Simulation summary

In2SeS (space group P4/nmm), 2 + 2 superlattice; DFT-PBEsol; bulk modulus: 62 GPa
orthorhombic ordered Sn₃Te₀.₅Se₀.₅ (space group No. 25), m/n superlattice, m = 2, n = 2; DFT-r2SCAN (remark: doubtful: differences from other cells or methods may come from unequal k-meshes, smearings or other settings); energy of formation: -0.09 eV/atom